| Formula | Symmetry | System | Theory | Formation enthalpy [eV atom⁻¹] |
|---|---|---|---|---|
| V₀.₅Hf₀.₅N | Fm3̄m, No. 225 | random alloy | r2SCAN | -1.60 |
| Mg₀.₁₃₃Zn₀.₈₆₇O | P6₃mc, No. 186 | random alloy | r2SCAN | -1.80 |